Computed values

AlVO4 (space group I-43d)
functional: r2SCAN
formation energy from the elements: -2.82 eV per atom

La3Cu5 (space group R-3m)
functional: r2SCAN
formation energy from the elements: -0.18 eV per atom